DFT results

Ge4 Ni4 Sc3 in Immm
functional: r2SCAN
phonon-limited resistivity at 300 K along the most conductive direction (r2SCAN, with any spin-orbit correction): 28.83 μΩ-cm

S10 Sb1 Ta2 in P2_12_12
functional: HSE06 with spin-orbit coupling where it matters, averaged at 300 K
average effective mass of holes with the HSE06 hybrid functional: 4.52 m_0

P1 Si1 Y2 in Cmcm
functional: r2SCAN
ΔEf: -1.4 eV/atom

Au2 Bi1 La1 in P6_3/mmc
functional: r²SCAN+rVV10
net magnetic moment μ: 0.0 Bohr magnetons per atom

ordered MgSiAs1.5P0.5 in C2
functional: Boltzmann equation in r²SCAN
fraction of the phonon thermal conductivity carried by interband tunneling at 300 K (r2SCAN BTE): 0.00 %
κph anisotropy ratio (max/min, 300 K, r2SCAN-BTE): 1.07
smallest principal value of the lattice thermal conductivity tensor at 300 K from the Boltzmann transport equation with r²SCAN: 17.03 W/m·K
average frequency-normalised phonon linewidth at 300 K (Boltzmann transport, r2SCAN): 0.60 %
average lattice thermal conductivity at 300 K (r2SCAN): 17.7 W/m·K

B2 Ni1 O6 Pb1 in R-3
functional: r²SCAN+U
ΔEf: -1.9 eV/atom

Bi3 Br1 Se4 in C2/m
functional: r²SCAN+rVV10
net magnetic moment μ: 0.0 Bohr magnetons per atom

CrB-type strontium monosilicide
functional: linear response in r²SCAN
total EPC strength: 0.18